Computed values

| Crystal | Space group | Case | Functional | Remark | Result |
|---|---|---|---|---|---|
| SiH2Cl on EtCp-covered Ni/Si-terminated NiSi(111) (1.9 EtCp per nm²) | - | slab cell with a surface area of 1.54 nm² | r²SCAN+rVV10//rev-vdW-DF2 | the same calculation in rev-vdW-DF2 missed its lab check on clean surfaces; the clean surface's cell may differ in width | adsorption energy relative to that on the clean surface (positive = destabilized) -0.02 eV |
| gaseous Sc(OMe)3 | - | name: trimethoxoscandium | r²SCAN-D4//ωB97X-D3(BJ) | not checked against measurements; this method's vertical and adiabatic electronic energies are in an impossible order, so at least one is poor | ionisation energy (vertical) 8.42 eV; IE_ad 8.53 eV |
| SiH3CH3(ads) → CH3(ads) + SiH3(ads) on the Si-terminated (10-12) surface of NbSi2 at a N(CH3)2 precoverage of 3.9 nm⁻² | - | slab cell with a surface area of 1.53 nm² | harmonic transition-state theory on RPBE//rev-vdW-DF2 | the surface itself rearranges; the layer rearranges into a higher form than its reference, and a lower one may exist | base-10 logarithm of the per-site reverse rate constant in s⁻¹ at 300 °C and unit coverages -4.8; log10 of the unblocked reaction probability per gas-surface encounter at 300 °C (no blocking by the layer) -32.6 |
| reaction HfCp2Cl2* → HfCp2Cl* + Cl* on Hf/N-terminated HfN(100) | - | - | RPBE//rev-vdW-DF2 | this method puts whole depositions too far uphill | reaction energy E_rxn, non-interacting separate adsorbates -0.01 eV |
| amorphous ternary oxide containing indium and gallium in a mole ratio of 1 to 2 | - | O atom (bonded to 1 In and 2 Ga; 3.22 Å from the defect) at an O vacancy (charge +2; the missing O was bonded to 1 In and 2 Ga; nearest metals In at 2.1 Å, Ga at 2.2 Å, Ga at 2.4 Å, Ga at 3.0 Å and Ga at 3.7 Å) | DFT-r2SCAN | such values missed their lab check; a learned potential made the glass; includes a lasting rearrangement of the glass | ¹⁷O C_Q 4.54 MHz; electric-field-gradient (EFG) asymmetry η 0.41 |
| beta-Ga2O3 | - | Sr substitutional on Ga, octahedrally coordinated Ga site, q = -1, defect density 1e20 cm⁻³, without phonon-carrier scattering, orientation-averaged | r²SCAN + T-matrix and Boltzmann transport | this method missed its lab check on dopants that give free carriers | phonon thermal conductivity at room temperature with the defect's mass mismatch but unchanged force constants 18.6 W m-1 K-1 |
| hydroxylated monoclinic HfO2(-111), with 2.3 terminal OH and 2.3 bridging OH per nm² | - | band of the bend of OH bonded to two Hf (the 2nd highest in wavenumber of 3 such; one mode per cell) at the reacting site after the step O-H* + HfCl4 → O-HfCl3* + HCl, 1.3 nm² cell | DFT-PBEsol | not checked against measurements; the product may have lower forms | per-cell infrared absorption intensity for light polarized normal to the surface 12 km/mol |
| W | Pm-3n | vacancy-assisted Be migration, occupying the W lattice site, associated with a missing W atom | PBEsol on r²SCAN geometries | the same calculation in r2SCAN missed its lab check on differences between solutes | activation energy of diffusion with equilibrium vacancies 6.19 eV; diffusion activation energy at constant vacancy concentration 2.43 eV |
| ordered Hf0.5Zr0.5O2 | Pc | Zn substitutional on Hf, polar orthorhombic phase, Hf and Zr in alternate (001) planes, charge -1, spin 1/2, about C1 symmetry, nucleus: O with 1 Hf at 2.00 Å, 1 Zr at 2.09 Å and 1 Zn at 2.16 Å, 2.68 Å from the atom with the most spin | r²SCAN on HSE06 geometries | this charge is never the stable one; in a test radical the isotropic part was over 25% off the all-electron value | ¹⁷O isotropic hyperfine coupling constant -10.3 MHz; anisotropic ¹⁷O hyperfine coupling constant b (A∥ = a + 2b) -10.4 MHz |
| Ti substituting for Al at the Σ7 (321)[-111] symmetric tilt grain boundary in CsCl-type RuAl | - | 1.0 solute atoms per nm² | DFT-r2SCAN | the solute's site lies off the boundary plane | nearest-neighbour Ti–Ru spacing (minimum) 2.53 angstrom; nearest-neighbour Ti–Al spacing (minimum) 2.88 angstrom; Bader charge of the Ti solute 1.49 e; increase in normal expansion over the pure, solute-free grain boundary 0.02 angstrom |
| clean Ni(111) | - | ordered monolayer of the amine C4H11N (R-NH2 → RNH2*, R = butyl), coverage 5.5 molecules nm⁻², 2 per surface cell | BEEF-vdW on rev-vdW-DF2 geometries | not checked against measurements | monolayer formation energy per molecule from the uncoated substrate and the vapor (negative values favorable) -0.55 eV; bare-substrate work function 5.28 eV |
| Al/Ta co-substituted Pca2₁ Hf0.5Zr0.5O2 (Al on 6.25% of cation sites, Ta on 6.25% of cation sites) | - | (001)-oriented film, ε = 0% (biaxial), one Hf14Zr14Al2Ta2O64 special quasirandom structure, monodomain, x1 along the long cell axis, x3 along P referenced to fluorite | DFT-r2SCAN | not checked against measurements | C11 301 GPa; C22 387 GPa; C33 391 GPa; C23 129 GPa; C13 84 GPa; C12 112 GPa |